dissociation of adsorbed OH into adsorbed H and O on Al-terminated NiAl(100); r2SCAN+rVV10//rev-vdW-DF2 (remark: not checked against measurements); reaction energy (each species adsorbed separately) -0.39 eV